Computed values

Ca₂La₂Sb₂N (#139); r²SCAN+rVV10; Ca 3d PDOS at E_F (states/eV/Ca atom): 0.17; La 5d PDOS at E_F (states/eV/La atom): 1.20; La 4f PDOS at E_F (states/eV/La atom): 0.10; Sb 5s PDOS at E_F (states/eV/Sb atom): 0.002; Sb 5p PDOS at E_F (states/eV/Sb atom): 0.051; N 2p PDOS at E_F (states/eV/N atom): 0.090